Computed values

## intermetallic VRh5 in Cmmm
r2SCAN meta-GGA results
calculated band gap: 0.0 eV

## intermetallic SrHfIr2Al in I-4m2
SevenNet-0 (machine-learned potential) results
minimum optical phonon frequency ω_min at the Γ point (imaginary modes negative): 72.71 1/cm

## intermetallic TiNi2Cu(100) slab in Pmmn, 8.3 Å thick film
HSE06 hybrid DFT results
N(E) within ~0.2 eV of EF: 0.493 states/eV per atom

## intermetallic PtPd2Cu(001) slab in Cmcm, 7.6 Å thick film
HSE12s results
calculated band gap: 0.0 eV

## Ni3GeS2Se2 in C2, Au-for-Ni substitution (site 2 of 2), site fraction 1/12
r2SCAN meta-GGA results
N(E) within ~0.4 eV of EF: 0.755 states/eV per atom

## yttrium nickel boride (YNiB4) in I4/mmm, Al-for-B substitution (3-fold site), site fraction 1/16
r2SCAN meta-GGA results
substitution energy: 2.7 eV

## iron zirconium bromide (FeZrBr6) in C2/m
TASK results
remark: doubtful
calculated max. energy gap near EF: 1.418 eV

## VO2 in Cmcm, (110) surface, 9.3 Å film
r2SCAN meta-GGA results
electron affinity χ: 4.3 eV